orthorhombic Si2C3 (space group Imma), +0.8% biaxial strain in the (010) plane by r²SCAN+D3(BJ)-ATM (remark: doubtful: the k-mesh, or the interpolation on it, may be too coarse) → N(E) within ~0.2 eV of E_F 0.203 states/eV per atom
orthorhombic Nb-Au compound NbAu5 (space group Cmmm), +2% biaxial strain in the (001) plane by DFT-r2SCAN → N(E) within ~0.2 eV of E_F 0.758 states/eV per atom, strain-induced change in total energy 3.087 meV per atom, avg. in-plane stress (+ = tension) 1.448 GPa
monoclinic zirconium titanium oxide Zr4TiO5 (space group C2/m) by BLYP → N(E) within ~0.2 eV of E_F 0.276 states/eV per atom
Pb2SnC2 (space group Imm2) by MS-PBEl → N(E) within ~0.2 eV of E_F 0.368 states/eV per atom
tetragonal osmium iridium cobalt silicide Os4IrCoSi2 (space group P-4m2) by DFT-r2SCAN → N(E) within ~0.2 eV of E_F 0.603 states/eV per atom, Voigt–Reuss–Hill shear modulus 105.2 GPa, isotropic Young's modulus in the Voigt–Reuss–Hill (VRH) scheme 285.6 GPa, elastic modulus C11 406.5 GPa, elastic modulus C12 337.2 GPa, elastic modulus C13 260.8 GPa
orthorhombic Au-Pd-Ni-In compound Au2Pd3NiIn2 (space group Amm2) by r²SCAN+rVV10 → N(E) within ~0.2 eV of E_F 0.323 states/eV per atom
BaAl2SnO6 (space group P4/mmm), on the lattice of BaTi2SnO6 by r²SCAN+rVV10 → N(E) within ~0.2 eV of E_F 0.347 states/eV per atom
monoclinic Mn-Ir compound Mn2Ir (space group C2/m) by DFT-PBEsol → N(E) within ~0.2 eV of E_F 0.989 states/eV per atom
cubic Sr-Zn compound SrZn5 (space group F-43m), on the lattice of SrAg5 by DFT-r2SCAN → N(E) within ~0.2 eV of E_F 0.373 states/eV per atom, elastic modulus C11 -4.40 GPa, elastic modulus C12 45.52 GPa, elastic modulus C44 -40.63 GPa
hexagonal Sb2Te (space group P-3m1), -1.5% uniaxial strain along [11-20] by DFT-r2SCAN → N(E) within ~0.2 eV of E_F 0.074 states/eV per atom
monoclinic vanadium chromium carbide V2Cr2C3 (space group C2/m) by TM → N(E) within ~0.2 eV of E_F 0.654 states/eV per atom
trigonal Nb3S2Te4 (space group P3m1) by r²SCAN+rVV10 → N(E) within ~0.2 eV of E_F 1.037 states/eV per atom
monoclinic iridium rhodium silicide IrRhSi2 (space group P21/m), +1% biaxial strain in the (010) plane, other dimensions held by DFT-PBEsol (remark: doubtful: the average over energy may be far from the value at the Fermi level itself, and can even change the other way) → N(E) within ~0.2 eV of E_F 0.336 states/eV per atom
MgTi3Ru4 (space group R-3m), +2% biaxial strain in the (0001) plane by SCAN+rVV10 → N(E) within ~0.2 eV of E_F 0.623 states/eV per atom
orthorhombic Mo-Rh-Ni compound Mo3Rh4Ni (space group Cmm2) by r²SCAN+rVV10 → N(E) within ~0.2 eV of E_F 0.939 states/eV per atom
orthorhombic Ni-Ir-Cu compound NiIr2Cu5 (space group Pmmm), on the lattice of NiAg2Cu5 by DFT (LDA) → N(E) within ~0.2 eV of E_F 1.070 states/eV per atom
tetragonal yttrium palladium zinc silicide Y2Pd3ZnSi4 (space group P-4m2), -1% biaxial strain in the (001) plane by DFT-PBEsol → N(E) within ~0.2 eV of E_F 0.312 states/eV per atom, avg. in-plane stress (+ = tension) -0.515 GPa
monoclinic Fe-Ni compound Fe3Ni (space group P2/m), +1% uniaxial strain along [100] by PBEsol+SOC → N(E) within ~0.2 eV of E_F 0.996 states/eV per atom, largest local spin magnetic moment μ_spin 2.470 Bohr magnetons, largest absolute orbital contribution to an atom's magnetic moment 0.050 Bohr magnetons
monoclinic scandium copper carbide Sc2CuC2 (space group C2/m) by TASK → N(E) within ~0.2 eV of E_F 0.265 states/eV per atom
orthorhombic vanadium ruthenium nickel silicide VRuNiSi3 (space group Pmm2) by rev-vdW-DF2 → N(E) within ~0.2 eV of E_F 0.454 states/eV per atom
OsRuRh8 (space group P2/m), -1% biaxial strain in the (100) plane by DFT-HSE06 (remark: doubtful: the average over energy may be far from the value at the Fermi level itself, and can even change the other way) → N(E) within ~0.2 eV of E_F 0.833 states/eV per atom
trigonal tantalum molybdenum carbide Ta4Mo2C3 (space group P3m1), on the lattice of Ta4Cr2C3 by TASK (remark: doubtful: the average over energy may be far from the value at the Fermi level itself, and can even change the other way) → N(E) within ~0.2 eV of E_F 0.283 states/eV per atom
AuGeSb (space group F-43m), +1% uniaxial strain along [110] by WC → N(E) within ~0.2 eV of E_F 0.282 states/eV per atom, mean magnitude of the group velocity on the Fermi surface 7.972 10⁵ m/s
tetragonal hafnium telluride Hf5Te4 (space group I4/m), +4.5% shear strain between [001] and [100] by DFT-r2SCAN → N(E) within ~0.2 eV of E_F 0.533 states/eV per atom, strain-induced change in total energy 8.404 meV per atom, σ_shear 2.461 GPa